Simulation summary

Ru(0001) with 1 ML H in fcc hollow sites versus amorphous SiO2 with 4.1 OH per nm², initial uptake of methoxo(methyl)bis(methylcyclopentadienyl)hafnium with no inhibitor, precursor at 10 Pa by transition-state theory on rev-vdW-DF2//r2SCAN+rVV10 (no better than guessing on published processes) (remark: this method missed its lab check on sticking probabilities; first steps on ideal surfaces, not a film's selectivity; one patch of a glass that a learned potential made; the limits are for a further step that takes 1 s or no time; the reference surface relaxed to a lower form; the slab has a lower form; this approach missed its lab check on selectivity; uptake on H-covered Ru may be too high) => lower limit of log10 of the uptake rate on H-covered Ru over that on SiO2 at 150 °C -15.4, lower limit of log10 of the uptake rate on H-covered Ru over that on SiO2 at 250 °C -12.7, lower limit of log10 of the uptake rate on H-covered Ru over that on SiO2 at 350 °C -10.4, upper bound of the common logarithm of the ratio of the uptake rate on H-covered Ru to that on SiO2 at 150 °C -8.1, upper bound of the common logarithm of the ratio of the uptake rate on H-covered Ru to that on SiO2 at 250 °C -6.8, upper bound of the common logarithm of the ratio of the uptake rate on H-covered Ru to that on SiO2 at 350 °C -5.5